formula  space group  case  method  remark  lowest principal value of the saddle's elastic dipole less the ground state's orientation average (positive if it expands the crystal) [eV]  middle principal value of the saddle's elastic dipole less the ground state's orientation average (positive if it expands the crystal) [eV]  highest principal value of the saddle's elastic dipole less the ground state's orientation average (positive if it expands the crystal) [eV]
monoclinic hafnium(IV) oxide  -  migration of the molybdenum interstitial, path: the lowest for long-range travel along one line, charge +2  r²SCAN  a rival form or path lies close; the supercell may bias an open shell's anisotropy; not checked against measurements  -1.9  10.5  33.1
4H-carborundum  -  diffusion of the Ge_Si-V_Si complex, path: the lowest for long-range travel within one plane, charge -2  PBEsol  a rival form or path lies close; the pair may not be bound; the supercell may bias an open shell's anisotropy; not checked against measurements  -15.3  -1.6  11.2
theta-aluminum(III) oxide  -  diffusion of the Si_Al-V_Al complex, path: the lowest for long-range travel along one line, charge -2  PBEsol  a rival form or path lies close; not checked against measurements  -9.7  -3.8  13.6
monoclinic ZrO2  P21/c  N migration by the vacancy mechanism, path: the lowest for long-range travel along one line, on O's site, paired with a vacancy of O, charge -1  PBEsol  a rival form or path lies close; not checked against measurements  -6.6  -2.8  1.3
diamond cubic Si  Fd-3m  Pt migration by the interstitial mechanism, path: the lowest for long-range travel, charge 0  r²SCAN  an unconfirmed saddle; this method missed its lab check  -5.4  -2.8  -2.0